First-principles data

bixbyite lanthanum oxide, As at the La position (As_{La}), 8a site, 6-fold coordinated by O, average neighbour distance 2.45 Å, with elemental reservoirs | DFT-HSE06 (remark: a hybrid suits this metal reservoir poorly; not checked against measurements) | defect formation energy at mid-gap: 6.45 eV | ground-state defect charge for E_F − E_V = E_g/2: 0.00 e | formation energy in the +2 charge state with the Fermi level at the valence band maximum: 2.31 eV | formation energy in the 0 charge state with the Fermi level at the valence band maximum: 6.45 eV
hexagonal gallium nitride, complex of Be at the Ga position and P at the N position (Be_{Ga}–P_{N}), charge state 0, Cs symmetry | PBEsol at r2SCAN's lattice | average distance between the defect Be atom and 3 neighboring N atoms: 1.740 angstrom
amorphous indium-zinc oxide (1:2 In:Zn), O atom (neighbours Zn at 2.02 Å (which has 4 O), Zn at 2.04 Å (4 O), In at 2.09 Å (5 O), In at 2.16 Å (6 O)), pristine, quenched model 1, 1 eV broadening, energies calibrated against the measured ZnO peak | r2SCAN with a full core hole (remark: not checked against measurements; a learned potential made the glass) | O K-edge XAS peak cross-section (1st of 3 peaks): 1.22 Mb | σ_peak (O K-edge, 2nd of 3 peaks): 0.92 Mb | O K-edge XAS peak height (absolute cross section, 3rd of 3 peaks): 0.40 Mb
gas-phase formation of Sn(SiCl3)Cl and SiCl4 from SnCl2 and Si2Cl6 by silylation | transition-state theory with Eckart tunneling on PBE0-D3(BJ)//ωB97X-D3(BJ) (remark: not checked against measurements) | log10(k_∞/cm³ molecule⁻¹ s⁻¹) at 100 °C: -32.1 | log10(k_∞/cm³ molecule⁻¹ s⁻¹) at 200 °C: -28.6 | log10(k_∞/cm³ molecule⁻¹ s⁻¹) at 300 °C: -26.3 | log10(k_∞/cm³ molecule⁻¹ s⁻¹) at 400 °C: -24.6
CH3CHOH on Ru(0001) with 1.3 dmpd nm⁻² preadsorbed, 1.59 nm² cell, dmpd: 2,4-dimethylpentadienyl | rev-vdW-DF2 (remark: this method missed its lab check on clean surfaces) | E_f [CH4(g)/H2O(g)/H2(g) reference]: 1.36 eV
reaction Pt(MeCp)(CH3)3* → Pt(MeCp)(CH3)2* + CH3* on Pt(111) | harmonic transition-state theory on r2SCAN+rVV10//rev-vdW-DF2 (remark: the same calculation in rev-vdW-DF2 missed its lab check on barriers; only an estimate, as no saddle converged) | log10(k_f/s⁻¹) at 200 °C: 4.9 | log10(k_f/s⁻¹) at 300 °C: 6.1 | log10(k_f/s⁻¹) at 400 °C: 7.0 | log10 of the reactive uptake coefficient per gas-surface collision at T = 300 °C: 0.0
SiO2-covered Si(110), added O atom (bonded to 2 Si at 1.61 to 1.62 Å with an angle of 160°; 7.9 Å into the Si from the interface) at interstitial O (charge 0; 7.9 Å into the Si from the interface) in a stack | DFT-HSE06 (remark: one small model of the interface) | ground-state IAO charge of O: -0.92 e
amorphous-phase Hf2Si2O5N2, reaction Si-O + HCl → Si-Cl + H-O of one molecule with one Si-O bond, for one 1.61 Å Si–O bond selected for low transition-state energy, attacked Si coordinated by 3 O and 1 N, leaving O by 2 Si, Si–O–Si angle 176° | r2SCAN+rVV10 (remark: this method missed its lab check on reaction energies; a learned potential made the glass; the search is unsure in glasses with a metal; the attacked bond doesn't fully break) | ΔG_r (T = 25 °C, p_i = 1 bar for every gas): 0.84 eV | ΔG_r (T = 400 °C, p_i = 1 bar for every gas): 1.45 eV | ΔG_r (T = 900 °C, p_i = 1 bar for every gas): 2.24 eV
C interstitial at the 61.9° Σ17 (1 -5 5)/(-7 -1 1) asymmetric GB of CaF2-type CoSi2, ML-potential energy ranking 56 of 107 (1 = lowest energy), solute loading 0.99 atoms per nm² | DFT-PBEsol (remark: not checked against measurements; may depend on the cell's size) | energy of segregation from the most favourable site in bulk CoSi2 (negative if exothermic): 0.89 eV
rutile germanium dioxide in P4_2/mnm, Os at the Ge position (Os_{Ge}), net spin moment: 0 μB for charge +2, 1 μB for charge +1 | DFT-HSE06 (remark: such barriers missed their lab check, and real ones can be far lower) | ΔE_b for electron capture, q = +2 (classical, from potential energy curves along the configuration coordinate): 1.54 eV | E_b (Marcus), electron capture, q = +2: 1.62 eV | classical activation energy for hole capture at charge +1, from the CC diagram: 0.00 eV | E_b (Marcus), hole capture, q = +1: 0.00 eV
dissociation of adsorbed MoCl5 into adsorbed MoCl4 and Cl on B-precovered Mo(321) (16.2 B atoms per nm²), simulation cell of 1.11 nm² in the surface plane | RPBE//rev-vdW-DF2 (remark: the search may have missed a lower arrangement of the layer) | transition-state level on the energy profile, with the gas-phase reactant as zero: -1.96 eV
monoclinic HfO2 in P21/c, Ta on Hf's site next to interstitial H, in its lowest form at each charge | DD-r2SCAN (remark: the pair may not be bound; not checked against measurements) | V_rel (q = +2, E_F = VBM): -4.5 Å³ | relaxation volume at charge +2, Fermi level at the bottom of the conduction band: -2.0 Å³ | slope of defect formation energy vs. (001) biaxial tensile strain, charge state +2, Fermi level at VBM: 54 meV/% | dE_f/dε (uniaxial stress ∥ [100], tensile ε > 0, q = +2, E_F = E_VBM): 92 meV/%
hydroxylated monoclinic ZrO2(-111), with 4.5 bridging OH per nm², surface Zr atom (bonded to 6 O, and to Cl of the adsorbate; 1.6 Å below the adsorbate-free surface's top heavy atom; one of 2 alike) beside the adsorbed product of the step O-H* + BCl3 → O-BCl2* + HCl, coverage 0.75 per nm² | PBEsol ΔSCF on r2SCAN+rVV10 geometries (remark: its lab check passed, but had no case like this; the product may have lower forms; less sure for a transition metal in a compound) | Zr 3d5/2 binding energy shift relative to the substrate peak: 0.07 eV
uncovered (111) face of rhodium, band of the antisymmetric Ru-C stretch of CH bonded to two C and Ru (mixed with the skeletal bend at CH bonded to two C and Ru; 2 modes per cell) at the reacting site after the step RuCp2 → Ru(C5H5)* + C5H5*, lateral cell size 1.0 nm² | rev-vdW-DF2 (remark: not checked against measurements; the product may have lower forms) | I_IR per cell (E ⊥ surface): 0.0 km/mol
rhombohedral lanthanum aluminate, F hopping between interstitial positions, path: the lowest for long-range travel within one plane, charge +1 | DFT-r2SCAN (remark: depends on the cell's size; not checked against measurements) | migration barrier E_m: 1.97 eV
c-silicon, complex of substitutional Au and the vanadium interstitial, charge 0, spin 1, about C3v symmetry, nucleus: V with 9 Si at 2.46 to 2.75 Å and 1 Au at 2.58 Å, part of the defect and with the most spin | r2SCAN on HSE06 geometries | N↑ − N↓ in the atom's Voronoi cell: 2.089 electrons
methyl-terminated OSG (SiCOH) with Me/Si = 1.0 (Si22C22O33H66 cell), reaction Si-CH3 + CH3OH → Si-OCH3 + CH4 of one molecule with one Si-CH3 bond, one site picked for a low-lying product, d(Si–C) = 1.85 Å, attacked Si bound to 3 O + 1 C, leaving C to 3 H + 1 Si, ∠Si–C–X = 111°, 111°, 112° | r2SCAN+rVV10 (remark: this method missed its lab check on reaction energies; the glass is a bond-switching model) | reaction energy (relative to the gas-phase molecule and pristine glass, by-product in the gas phase, negative if exothermic): -1.40 eV
amorphous In-Zn oxide (In:Zn = 1:3), O atom (bonded to 1 In and 3 Zn at 1.95 to 2.25 Å), defect-free, quenched sample 7 | HSE06 on r2SCAN geometries (remark: such values missed their lab check; a learned potential made the glass) | ¹⁷O quadrupolar coupling constant C_Q: -2.65 MHz
AlN(0001) surface with three F atoms per four surface Al atoms, Cl atom (bonded to Al, and to Al of the surface) of intact adsorbed AlMe2Cl, at a coverage of 1.00/nm² | r2SCAN ΔSCF on r2SCAN+rVV10 geometries (remark: its lab check passed, but had no case like this; the slab has an unscreened polarization field; the slab's own field lowers the top's lines by roughly 0.55 eV against the substrate's; at best metastable, as a reacted form is lower; a bond of the surface opens) | BE(Cl 2p3/2) relative to E_vac of the surface prior to adsorption (single-line experimental calibration): 206.22 eV
previously adsorbate-free (110) face of rutile-structure SnO2 in which 2 fluorine atoms take the place of each of 3.1 oxygen atoms per nm², lateral cell area of 1.29 nm² | r2SCAN+rVV10 (remark: sensitive to the slab's thickness) | ΔE_vac vs. the unmodified surface (referenced to the potential deep in the slab): 1.12 eV
CHCN(ads) → CH(ads) + CN(ads) on NiAl(100) with Al termination | harmonic transition-state theory on rev-vdW-DF2 (remark: this method missed its lab check on barriers) | log10(k_f/s⁻¹) at 200 °C: -5.3 | log10(k_f/s⁻¹) at 300 °C: -2.0 | log10(k_f/s⁻¹) at 400 °C: 0.3 | log10 of the reverse rate coefficient in s⁻¹ per surface site at 300 °C, for unit coverages of the reacting species: -1.1
W(110) without adsorbates, one impact of a neutral 25 eV Xe atom, perpendicular incidence, nominal impact point 0.1 Å from the topmost W, incidence axis 0.10 Å from W in the top layer and 1.48 Å from W 2.1 Å below that layer, T_s = 0 K, depth zero at the host's topmost atom and increasing into the bulk | r2SCAN molecular dynamics (remark: one trajectory, not a mean) | projectile depth at 1.3 fs: -4.67 angstrom | projectile depth at 11.6 fs: -4.05 angstrom | projectile depth at 22.3 fs: -3.40 angstrom | projectile depth at 33 fs: -2.75 angstrom | projectile depth at 44.1 fs: -2.10 angstrom | projectile depth at 54.9 fs: -1.67 angstrom
Al3 Ni2 in P-3m1, Ag at the Al position (Ag_{Al}), most stable of the symmetry-inequivalent sites | optB86b-vdW on r2SCAN geometries (remark: not checked against measurements) | defect formation energy of dissolved Ag, chemical potentials fixed by bulk Ag and bulk Al: 1.62 eV
HF/H3O⁺-driven Si-O bond-breaking step of Si(OH)2-O within the strained SiO2 model ring Si(OH)2O(SiH2O), in water, with 3 extra waters treated explicitly, 1 mol L⁻¹ preassembled etchant, via an associative path other than the lowest path identified | r2SCAN-D4/SMD//B3LYP-D4 (remark: this method missed its lab check) | Gibbs free energy barrier at 25 °C (largest rise from the reactants or any preceding minimum): 34.3 kJ/mol
amorphous SiO2 surface with an F coverage of 4.1 nm⁻², etch step (*O)3SiF + Cl(g) → (*O)2SiClF + *O• (Cl• breaking the Si-O back bond, from the Si side), four-coordinate silicon site, initial bond distances 1.56 Å to fluorine and 1.61, 1.62 and 1.63 Å to oxygen, 1.45 nm² cell | HSE06-D3(BJ)//r2SCAN+rVV10 (remark: not checked against measurements; one patch of a glass that a learned potential made; one site of one small amorphous model; the surface is metastable, as it has a lower form; without the halogen atom's spin-orbit coupling) | adsorption energy before reaction (negative if bound): -0.25 eV | reaction energy from the separated reactants to the product: 1.20 eV | reaction energy from the separated reactants to the product, at the best site found: 0.17 eV
breaking of the Si-O bond in a cluster model of SiO2, Si(OH)2F-OSi(OH)3, on reaction with HF in the aqueous phase, 1 M etchant, 6 more waters treated explicitly, associative channel | LC-ωPBE-D3(BJ)/SMD//B3LYP-D4 (remark: this method missed its lab check; the change with temperature is unreliable) | log10 k (Eyring, per bond, k in s⁻¹, 80 °C, 1 M etchant): 5.0
unsupported (001) nanosheet comprising 8 cationic layers of orthorhombic Pca21-Hf0.5Zr0.5O2, alternating hafnium and zirconium planes, polar c axis, 2 H2O taken up for every 26 Å² of each face, faces designated by the polarization as cut | r2SCAN on r2SCAN+rVV10 geometries (remark: the same calculation in r2SCAN+rVV10 missed its lab check; the film left that phase as it relaxed, and what it became depends on the search; rough, as the bare film leaves this phase) | mean H2O uptake energy per molecule, relative to the adsorbate-free film (negative if downhill): -1.378 eV
hydroxylated (0001) surface of α-Al2O3 at a bridging OH coverage of 15.3 nm⁻², band of the umbrella of CH3 bonded to O (mixed with the C-C stretch of CH bonded to two C; one mode per cell) at the reacting site after the step O-H* + Hf(MeCp)2Me(OMe) → O-Hf(MeCp)2(OMe)* + CH4, lateral cell size 1.4 nm² | DFT-PBEsol (remark: not checked against measurements; the product may have lower forms) | I_IR per cell (E ⊥ surface): 0.7 km/mol
BN in F-43m, Ti on B's site, charge -1, spin 1, about Td symmetry, nucleus: B with 4 N at 1.56 to 1.57 Å, 4.42 Å from the atom with the most spin, mean of 24 alike | DFT-HSE06 | C_Q(¹¹B): -0.09 MHz | N↑ − N↓ in the atom's Voronoi cell: 0.001 electrons
uncovered (111) face of iridium, O atom (bonded to C and Ti, and to Ir of the surface; one of 3 alike) of intact adsorbed Ti(OiPr)4, at a coverage of 0.63/nm² | PBEsol ΔSCF on r2SCAN+rVV10 geometries (remark: its lab check passed, but had no case like this) | O 1s binding energy (referenced to the Fermi level, calibrated to one measured line): 531.50 eV
amorphous Hf0.5Zr0.5O2 on an amorphous SiO2 substrate, O atom (bonded to 3 Zr at 2.02 to 2.20 Å; 2.1 Å from the defect's centre; 5.1 Å into the amorphous Hf0.5Zr0.5O2 from the interface) at an O vacancy (charge +2; 5.6 Å into the amorphous Hf0.5Zr0.5O2 from the interface) in a stack | PBEsol ΔSCF on HSE06 geometries (remark: atoms' shifts narrowly missed their lab check; one small model of the interface; includes a wider rearrangement of the stack) | O 1s chemical shift relative to the same atom in the absence of the defect: 0.33 eV | initial-state part of the defect-induced O 1s BE shift (same atom, with vs. without the defect): 0.43 eV | final-state component of the O 1s CLS vs. the same atom in the defect-free cell: -0.10 eV
BaTiO3 perovskite with 1 Ba→K and 1 Ti→Nb substitutions per 8 formula units, SG Cm, 1 SQS cell, unstressed | r2SCAN+rVV10 (remark: not checked against measurements) | average bond length d_av of Nb: 1.992 angstrom | shortest nearest-neighbour bond length at Nb sites: 1.923 angstrom | Nb effective coordination number: 5.9 | maximum displacement of niobium atoms from their ideal sites: 0.10 angstrom | maximum displacement of oxygen atoms from their ideal sites: 0.05 angstrom